DFT results

crystal & space group & method & bulk modulus B [GPa] \\
\hline
SnCuYSe₃ & R3m & r²SCAN & 59 \\
Ba3Zr2O7 & I4/mmm & r²SCAN & 130 \\
Be₃Ni & P2₁/m & r²SCAN & 159 \\
Lu₂BaO₄ & Cmcm & r²SCAN & 133 \\
Al₉In₆Ca₅ & R-3m & r²SCAN & 46 \\
KTlTi2V2O10 & Pna21 & r2SCAN+U & 54 \\
Rb2WO2F4 & Ama2 & r²SCAN & 29 \\
TlLa₃ & Pm-3m & r2SCAN+rVV10 & 40 \\
AuCu3-type Pb₃La & - & r²SCAN & 52 \\
FeCo₃O₄ & Pm-3m & r²SCAN & 194 \\
Ga₂Cu & Fm-3m & r²SCAN & 91 \\
AlLaTeO₆ & P312 & r²SCAN & 151 \\
CuSiO₃ & Pnma & r2SCAN+U & 160 \\
SrCa4SnSi2O8I4 & P1 & r²SCAN & 36 \\
Cd₃Sb₂O₈ & C2/m & r²SCAN & 120 \\
PaPtSe & P4/nmm & r2SCAN+rVV10 & 119 \\
NiMg₄O₅ & P-3m1 & r2SCAN+U & 174 \\
Os₅Zr₄Sc & R-3m & r²SCAN & 212 \\
V2P2O7 & C2/c & r²SCAN & 124 \\
Ni3Ga5Ge & P3m1 & r²SCAN & 124 \\
Ru₂YGe₂ & I4/mmm & r²SCAN & 147 \\
YSiS & P3m1 & r²SCAN & 98 \\
NbOCl₂ & C2 & r2SCAN+rVV10 & 34 \\
Al₃Mg₂Si₅ & P4/mmm & r²SCAN & 76 \\